Simulation summary

trigonal GaAl2As3 [P3m1], +2.4% (0001) biaxial strain | WC | E_strained − E_unstrained: 12.61 meV atom⁻¹ | mean biaxial stress (tension positive): 3.470 GPa
monoclinic CuZn4 [C2/m], +3% strain applied along the [100] axis | DFT (PBE) (remark: doubtful) | E_strained − E_unstrained: 4.816 meV atom⁻¹